Calculated properties

We ran r2SCAN on K3RhO3 (P-1, #2) and found that its energy above hull is 51 meV/atom, its cohesive energy is 3.59 eV/atom and its density is 3.21 g/cm³.
We ran r2SCAN+U on Mn(VO)2(PO4)2 (P2_1/c, #14) and found that its gap slope with pressure is -24.5 meV/GPa, its calculated gap slope with log volume is 2.22 eV, its calculated least direct gap slope with log volume is 2.30 eV, its log moment slope with log volume is 0.11 and its hydrostatic bulk modulus is 90.5 GPa.
When Li3AgNp2S6 (C2/m, #12) is calculated with r2SCAN shifted to the HSE06 gap, the refractive index at long wavelengths is 2.69, the electronic permittivity is 7.23, the refractive index at 589 nm is 2.67, the birefringence at long wavelengths is 0.353, the birefringence at 589 nm is 0.122 and the onset of direct absorption at 1 per μm is 1.45 eV.
We ran r2SCAN+rVV10 on Ge3As2P (C2/m, #12) and found that its band centre from the valence band top (filled shells, As 4p) is -3.43 eV, its electrons per atom (filled shells, P 3p) is 3.5 and its band centre from the valence band top (filled shells, P 3p) is -3.78 eV.
When GeP2 (Pbam) is calculated with r2SCAN+rVV10, the bulk over shear modulus is 1.34, the longitudinal sound speed is 3.97 km/s, the transverse sound speed is 2.42 km/s, the mean sound speed is 2.68 km/s, the Debye temperature is 288 K and the minimum lattice thermal conductivity is 0.64 W/(m K).
We ran r2SCAN on tin-119 Mössbauer spectra of Ba3MgSn2O9 (P-3m1, #164) and found that its isomer shift against CaSnO3 or SnO2 (Sn) is 0.07 mm/s, its quadrupole splitting (Sn) is 0.02 mm/s, its field gradient Vzz (Sn) is -0.25 ×10²¹ V/m² and its field gradient's asymmetry (Sn) is 0.00.
When TlCu2F8 (I422) is calculated with r2SCAN, the calculated whole band gap of the insulating spin is 1.75 eV.
We ran r2SCAN on MnFeAl2 (Cmmm, #65) and found that its permittivity at 633 nm (ε1) is 5.0 and its permittivity at 633 nm (ε2) is 21.
We ran r2SCAN+rVV10 on Cd3Bi2Br2 (P-1, #2) and found that its energy above hull is 104 meV/atom, its cohesive energy is 2.07 eV/atom, its density is 6.85 g/cm³ and its formation energy with spin-orbit coupling is -0.332 eV/atom.
When La2Pd5Al3 (Ibam, #72) is calculated with r2SCAN, the reflectance (450 nm) is 51 %, the reflectance (550 nm) is 53 %, the reflectance (633 nm) is 60 % and the reflectance (650 nm) is 60 %.
We ran r2SCAN on Ta2ZnGa2Al3 (P-4m2, #115) and found that its absorption of a small sphere in water (400 to 700 nm) is 7.2 μm²/μm³ and its absorption of a small sphere in water (700 to 1350 nm) is 3.8 μm²/μm³.
We ran r2SCAN+rVV10 on CsPuGeTe3 (P2_1/m, #11) and found that its effective density of valence states at 300 K is 1.4e+20 per cm³, its distance to the next valence band of its spin is 0.00 eV and its distance to the valence top of the other spin is 0.44 eV.